First-principles data

gaseous SbF2⁻, singlet, anion of: antimony difluoride
functional: ωB97X-D3(BJ)
q_Hirshfeld(Sb): -0.28 e
q_Hirshfeld per F atom: -0.36 e